DFT results

- NbMoAs4 (C2/m), (100) surface, 8.4 Å film: PBEsol (remark: doubtful: it includes the strain energy of another functional's geometry) surface energy σ 0.64 J m-2
- La₂Ni₂In(1 0 1) surface (P4/mbm), t_film = 6.9 Å: PBE surface energy σ 1.02 J m-2